Calculated properties

crystal & space group & method & computed min. direct gap [eV] \\
\hline
monoclinic CuNb2O6 & P21/c & HSE06 & 3.66 \\